{"compound": "amorphous HfO2 with 6.7 OH per nm²", "system": "full inhibitor layer of benzenethiol (bound by PhSH + OH* → C6H5S* + H2O), 1.19 nm² cell, 4.2 molecules per nm²", "method": "r2SCAN+rVV10", "remark": "this method missed its lab check on layers' densities and losses; one patch of a glass that a learned potential made; the full layer is unfavourable at 200 °C and 100 Pa", "reaction energy per molecule, averaged over the layer [eV]": 0.01, "ΔEr of re-attaching the weakest-held molecule [eV]": 0.39}
{"compound": "a-SiO2 with a surface OH coverage of 4.1 per nm²", "system": "full inhibitor layer of butylphosphonic acid (bound by BuPO3H2 + OH* → PC4H10O3* + H2O), 1.45 nm² slab cell, inhibitor loading 3.4 molecules/nm²", "method": "optB88-vdW//r2SCAN+rVV10", "remark": "r2SCAN+rVV10 missed its lab check on layers' densities and losses; one patch of a glass that a learned potential made; the reference surface relaxed to a lower form; the slab has a lower form", "reaction energy per molecule, averaged over the layer [eV]": -0.87, "ΔEr of re-attaching the weakest-held molecule [eV]": -0.92}